DFT results

SCAN predicts that Co₂NiPt (P4/mmm, no. 123) (in the FeCo₂Ni lattice) has a total magnetic moment per atom of 1.25 μ_B/atom.

rev-vdW-DF2 gives F₂O₂W (Pmc2₁, no. 26) (+1% isotropic strain within the (100) plane) (remark: doubtful) a mh* (harmonic average over directions) of 1.832 m0.

r2SCAN predicts that PbSi11 (P3m1) has an electronic density of states near the Fermi level (within about 0.4 eV) of 0.085 states/eV per atom.

GW (G0W0@PBE) predicts that HfS₆Sn₂ (P3̄m1, no. 164) has a calculated smallest direct gap of 2.349 eV.